Formula, Case, Theory, Remark, Result
bare W(110), "reaction HfCl4 → HfCl3* + Cl* at a full inhibitor layer of pyrrole (bound by pyrrole → C4H4N* + ½ H2; 4.7 per nm²), 1.48 nm² cell", rev-vdW-DF2//r²SCAN+rVV10, not checked against measurements, "transition-state energy referenced to the reactants at infinite separation 0.82 eV; activation energy from the adsorbed state 1.37 eV; transition-state energy difference between the inhibited and uninhibited surfaces (inhibited − uninhibited, each at its best site) 3.44 eV; adsorbed-product state energy with respect to the isolated reactants 0.46 eV"
amorphous Al2O3 with 7.2 OH/nm², "reaction Mo(CO)6 → Mo(CO)5* + CO at a full inhibitor layer of acetylacetone (enol) (bound by Hacac + OH* → C5H7O2* + H2O; 3.6 per nm²), slab cell with a surface area of 1.11 nm²", ωB97M-V//r²SCAN+rVV10, "not checked against measurements; a surface atom is drawn up, over an unknown barrier; an unconfirmed saddle; one patch of a glass that a learned potential made; the slab has a lower form", transition-state energy referenced to the reactants at infinite separation 1.39 eV; activation energy from the adsorbed state 1.92 eV
amorphous SiO2 with one OH group to six Si (modelled as Si36O75H6), "reaction Si-O + H2O → Si-OH + H-O of one molecule with one Si-O bond, at one 1.62 Å bond picked as typical, with the attacked Si bonded to 4 O, and the leaving O to 2 Si at an angle of 131° to the bond", PBE0-D3(BJ) on r²SCAN+rVV10 geometries, "barely checked against measurements; the glass is a bond-switching model; probably about 0.2 eV too low, to judge by coupled cluster on molecules", energy of the transition state with respect to the separated reactants (free molecule and glass) 1.27 eV; reaction barrier measured from the molecule's most stable state beside the bond 1.45 eV
bare Mo(110), "reaction SiH2(NEt2)2 → SiH(NEt2)2* + H* (SiH2(NEt2)2 = bis(diethylamino)silane) at a full inhibitor layer of butanethiol (bound by BuSH → C4H9S* + ½ H2; 5.9 per nm²), less one molecule per cell,, 1.54 nm² cell", optB88-vdW//r²SCAN+rVV10, "not checked against measurements; from a constrained structure, not a true saddle", transition-state energy referenced to the reactants at infinite separation 4.35 eV; activation energy from the adsorbed state 5.12 eV
a-SiO_x with x = 1.75 (simulation cell: Si40O70), "reaction Si-O + NH3 → Si-NH2 + H-O of one molecule with one Si-O bond, at one Si–O bond taken as typical, 1.63 Å long and at 144° to the leaving atom's other bond, attacked Si coordinated to 3 O and 1 Si, leaving O to 2 Si", PBE0-D3(BJ) on r²SCAN+rVV10 geometries, "barely checked against measurements; the glass is a bond-switching model; probably about 0.2 eV too low, to judge by coupled cluster on molecules", energy of the transition state with respect to the separated reactants (free molecule and glass) 2.08 eV; reaction barrier measured from the molecule's most stable state beside the bond 2.58 eV
amorphous HfO2 with 6.7 OH per nm², "reaction Hf(NMe2)4 → HfC8H24N4(H)* (in which the surface's O-H bond parts, with what it took from the surface in brackets; Hf(NMe2)4 = tetrakis(dimethylamido)hafnium) at a full inhibitor layer of trimethoxy(phenyl)silane (bound by SiPh(OMe)3 + H* → SiC8H11O2* + CH4O; 2.5 per nm²), 1.19 nm² cell", rev-vdW-DF2//r²SCAN+rVV10, "not checked against measurements; a surface atom is drawn up, over an unknown barrier; an unconfirmed saddle; one patch of a glass that a learned potential made", "transition-state energy referenced to the reactants at infinite separation 0.93 eV; activation energy from the adsorbed state 1.64 eV; transition-state energy difference between the inhibited and uninhibited surfaces (inhibited − uninhibited, each at its best site) 2.81 eV"
bare TiN(100) slab, "reaction [C5H7O2]* + Ru(EtCp)(dmpd) → dmpd* + [C5H7O2]Ru(EtCp)* (Ru(EtCp)(dmpd) = (2,4-dimethylpentadienyl)(ethylcyclopentadienyl)ruthenium) at a full inhibitor layer of acetylacetone (enol) (bound by Hacac → C5H7O2* + ½ H2; 3.4 per nm²), slab cell with a surface area of 1.78 nm²", optB88-vdW//r²SCAN+rVV10, "not checked against measurements; from a constrained structure, not a true saddle", transition-state energy referenced to the reactants at infinite separation 5.79 eV
amorphous SiO2 with 4.1 OH per nm², "reaction [C2H3O2]* + Mo(NMe2)4 → NMe2* + [C2H3O2]Mo(NMe2)3 (Mo(NMe2)4 = tetrakis(dimethylamido)molybdenum) at a full inhibitor layer of acetic acid (bound by AcOH + OH* → C2H3O2* + H2O; 3.4 per nm²), 1.45 nm² cell", rev-vdW-DF2//r²SCAN+rVV10, not checked against measurements; an unconfirmed saddle; one patch of a glass that a learned potential made; the slab has a lower form, transition-state energy referenced to the reactants at infinite separation 0.06 eV; activation energy from the adsorbed state 0.67 eV